First-principles data

Compound & Case & Functional & Remark & Density of atomic contacts across the interface between film-side Zr and electrode-side Ni [per nm²] & Minimum d(Zr–Ni) across the interface (film Zr, electrode Ni) [Å] & Average Zr(film)–Ni(electrode) bond length [Å] & Density of atomic contacts across the interface between film-side Hf and electrode-side La [per nm²] & Minimum d(Hf–La) across the interface (film Hf, electrode La) [Å] & Average Hf(film)–La(electrode) bond length [Å] \\
\hline
zero-bias (short-circuit) FE-Hf₀.₅Zr₀.₅O₂(001) (Pca2_1) capacitor with two NiO₂-terminated LaNiO₃(001) contacts & 8 cation planes thick, ordered alloy, cubic perovskite LaNiO3 strained to fit the film, abrupt single-domain model, polarization counted from cubic fluorite, at the interface that the polarization points toward & r²SCAN+rVV10 & not checked against measurements; the electrode is strained by up to 6.2%; an electrode reconstructed & 11.4 & 2.90 & 3.09 & 3.8 & 4.09 & 4.09 \\